- La3AgSiS7 (P6_3): GGA-PBE formation energy -1.61 eV atom⁻¹
- CdHgSSe (P3m1): GGA-PBEsol formation energy -0.40 eV atom⁻¹
- In3P2As (Cm), Cm order with 39% unlike pairs: PET-OMAD-S (machine-learned potential) formation energy -0.19 eV atom⁻¹
- Ta2VN3 (P-6m2): r²SCAN (remark: doubtful: it includes the strain energy of another functional's geometry) formation energy -1.27 eV atom⁻¹